Simulation summary

With anisotropic Eliashberg theory in r²SCAN, we obtain for Nb8Ru in I4/mmm an anisotropic Eliashberg Tc with the r2SCAN functional (incl. SOC correction, if any) of 5.2 K. Calculations on Cu₂ZnSnS₄ in I4̄, No. 82 with Boltzmann equation in r²SCAN yield a fractional contribution of intermode tunnelling to κph at T = 300 K from the phonon Boltzmann equation in r2SCAN of 1.45 %, a κL,max/κL,min at 300 K (r2SCAN, BTE) of 1.03, a r2SCAN BTE phonon thermal conductivity κph in the direction of poorest heat conduction at 300 K of 9.29 W/mK, an average phonon broadening relative to mode frequency at 300 K from the BTE with the r2SCAN functional of 2.09 % and an isotropic average of the lattice thermal conductivity tensor at 300 K (Boltzmann transport, r2SCAN meta-GGA) of 9.38 W/mK. In the lab, it shows a thermal conductivity of 4.72 W/(m K) (300 K). Calculations on KAlO2 in Fd-3m with DFT (r2SCAN) yield a theoretical density of 2.56 g/cm3 and a ΔE vs. competing phases of 78 meV per atom. With DFT (PBEsol), we obtain for Sn4P3 in R-3m a logarithmically averaged phonon energy ħω_log of 16.7 meV, a London magnetic penetration depth of the defect-free crystal of 46 nm, a clean-limit coherence length of 3168 nm and a λep⟨(ħω)²⟩ of 176 meV². With r²SCAN+rVV10, we obtain for sulvanite Cu₃NbTe₄ in P4̄3m, No. 215 a piezoelectric d coefficient for hydrostatic loading of 0.0 pC/N, a maximum shear piezoelectric coefficient of 3.94 pC/N and a max. thickness-shear k² of 0.4 %. Calculations on the AlHf₃N₄ (210) surface in Pm3̄m, No. 221 with DFT (r2SCAN) yield a γ_surf of 1.4 J/m2. Calculations on the Sc₂OsPt (311) surface in Fm3̄m, No. 225 with r²SCAN+rVV10 yield a vacuum work function of 3.6 eV. Calculations on BaRuTeO6 in P312 with DFT (r2SCAN) (remark: without scattering by spins) yield a κ_lat along the a axis at 300 K from the phonon Boltzmann equation in r2SCAN of 6.45 W/mK, a κ_lat,b (300 K, BTE, r2SCAN) of 6.45 W/mK, a lattice thermal conductivity along [001] at 300 K obtained by solving the BTE with r2SCAN force constants of 3.26 W/mK, a direction-averaged phonon thermal conductivity of the isotopically pure crystal at 300 K from the Boltzmann transport equation with r2SCAN of 5.44 W/mK and a lattice contribution to the thermal conductivity at 300 K, maximized over direction (Boltzmann equation, r2SCAN functional) of 6.45 W/mK. Calculations on ZnMnF₆ in R3̄, No. 148 (temperature: 300) with hybrid DFT (HSE06) yield a four-phonon scattering fraction for heat-carrying phonons at 300 K (BTE, HSE06) of 19.4 % and a MFP below which phonons contribute 50% of κ_lat at 300 K (HSE06, BTE) of 12.6 nm. With DFT (r2SCAN), we obtain for the Eu₂RhH₆ (211) surface in Fm3̄m, No. 225 a γ_surf of 0.8 J/m2. With r²SCAN+rVV10, we obtain for Ag2HgSiTe4 in I-42m a lattice contribution to the thermal conductivity at 300 K, maximized over direction (Boltzmann equation, r2SCAN functional) of 0.48 W/mK. With AMSET without the carriers' screening of phonons (r²SCAN's bands fitted to HSE06's, with spin-orbit coupling), we obtain for wurtz-stannite Li₂CdSnS₄ an electron mobility at 600 K (AMSET) of 33 cm2/V·s, an AMSET power factor at 600 K and optimal electron doping of 2.6 μW/(cm K²), a Seebeck coefficient calculated with AMSET at 600 K and an electron concentration of 10¹⁹ cm⁻³ of -229 μV K⁻¹, a maximum n-type thermoelectric figure of merit at 600 K for an assumed κL of 0.14, a μe (AMSET, 600 K, second-best axis) of 29 cm2/V·s and an inverse electron lifetime due to polar phonons in the impurity-free crystal at 600 K of 159.9 per ps. With r²SCAN+rVV10, we obtain for ZnMnIn₄S₈ in Cm, No. 8 a calculated Kane energy parameter of the lowest vertical band-to-band transition of 0.00 eV. Calculations on AgZn₂InS₄ in Pmn2₁, No. 31 with DFT (r2SCAN) yield an E_f of -0.8 eV/atom. With DFT (r2SCAN), we obtain for CsErO₂ in P6₃/mmc, No. 194 an E_f of -2.9 eV/atom. Calculations on Ba₂MgAs₂ in Ibam, No. 72 with r²SCAN+rVV10 yield a theoretical density of 4.71 g/cm3, a ΔE vs. competing phases of -21 meV per atom and an atomisation energy per atom of 3.75 eV/atom.